DFT results

[r2SCAN+rVV10, against HSE06's band edges] Al₂CS [P3̄m1], B_C: donor depth below Ec = 2.93 eV, dopant acceptor ionization energy EA − EV = 1.32 eV, trap depth of the deepest defect level, relative to the nearest band edge = 1.32 eV
[DFT-r2SCAN] SrCu2Al2 [I4/mmm]: volume per atom = 19.1 A^3/atom
[DFT-r2SCAN] Ba₉Sc₂Hf₆O₂₃F₂ [I4̄m2]: net magnetization = 0.00 μB/atom
[r2SCAN+rVV10] SnONH [R3m], (11-20) surface: VBM depth below vacuum = 6.08 eV
[DFT-r2SCAN] LiCuZnSiS4 [I-4]: heat of formation = -0.92 eV atom⁻¹
[DFT-r2SCAN] HoIrSn [P-62m]: heat of formation = -0.94 eV atom⁻¹
[DFT-r2SCAN] HfTa₅N₁₀ [Amm2]: mass density = 9.75 g/cm^3, energy relative to competing phases = 84 meV atom⁻¹, cohesive energy of the solid = 7.13 eV atom⁻¹, total density of states (TDOS) at EF = 0.41 per eV per atom
[DFT-r2SCAN] Zn₂As₂O₇ [Fdd2]: K0 = 98 GPa
[DFT-r2SCAN] Mn₄Co₄Ni₄GeSi₃ [P4̄3m]: K0 = 190 GPa
[r2SCAN+U] PbCu2O4 [I41/a]: K0 = 154 GPa
[DFT-r2SCAN] La₈LuSc₇SbAsSe₁₂S₈Br₂ [P1], (102̄) face: surface energy = 0.65 J m⁻²
[DFT-r2SCAN] SrSc₂O₄ [Fd3̄m]: volume per atom = 14.2 A^3/atom